Simulation summary

Compound & Symmetry & Functional & Mass per unit volume [g cm⁻³] & ΔE vs. competing phases [meV atom⁻¹] \\
\hline
CdSbO3 & R3 & r2SCAN+D4 & 7.00 & 122 \\
ScAl$_{2}$SbTe$_{6}$ & Pm, no. 6 & r2SCAN+D3 & 5.12 & 33 \\